DFT results

* InAl4GaTe3Se3 (Cm): M08-SO calculated band gap 3.9 eV
* AgZn4 (Immm), (001) facet, 20.4 Å film: DFT (LDA) density of states within about 0.2 eV of the Fermi level 0.349 states/eV per atom
* Ta3Al (Cmcm): DFT (r2SCAN) lattice constant a 6.214 Å, lattice constant b 9.560 Å, lattice constant c 4.669 Å, density 13.65 g/cm³, mean distance to the nearest neighbour 2.782 Å, shortest distance between two atoms 2.770 Å
* Ta6NbMo (Cmmm), neutral Nb-on-Ta antisite (next to 8 Ta), 32-atom cell: DFT (r2SCAN) density of states within about 0.4 eV of the Fermi level 1.201 states/eV per atom